Computed values

high-temperature clinoenstatite (MgSiO<sub>3</sub>), [100] axis strained uniaxially by +0.5% by DFT (PBE) => static dielectric constant ε<sub>0</sub> 7.0 [experimental value: unstrained MgSiO3 (phase not stated): static permittivity 6 (ceramic, at 1 MHz)]
TaYBa<sub>2</sub>O<sub>6</sub> (Fm-3m, cubic) by DFT (PBE) => static dielectric constant ε<sub>0</sub> 61.0 [experimental value: static permittivity 37.3 (ceramic, microwave frequency)]